InGaBi2 in I-42d (+3.6% biaxial strain in the (001) plane) was studied in optPBE-vdW, where its density of states N(E) averaged over approximately EF ± 0.2 eV equals 0.119 states/eV per atom. Within PBEsol+SOC, Co₂Al₃ in I4/mmm, tetragonal (external pressure of 4.5 GPa) is found to have a density of states N(E) averaged over approximately EF ± 0.2 eV of 0.474 states/eV per atom, a maximum spin magnetic moment on a single atom of 0.525 Bohr magnetons and a highest atom-resolved orbital moment mL in absolute value of 0.023 Bohr magnetons. Within DFT (r2SCAN), LaMo2Si2C in P4/mmm is found to have a density of states N(E) averaged over approximately EF ± 0.2 eV of 0.447 states/eV per atom. Within WC, WMnFeZn in F-43m is found to have a density of states N(E) averaged over approximately EF ± 0.2 eV of 0.878 states/eV per atom, an avg. Fermi velocity vF of 1.818 10⁵ m/s, a degree of spin polarisation around EF of -80.65 % and a maximum spin magnetic moment on a single atom of 0.648 Bohr magnetons.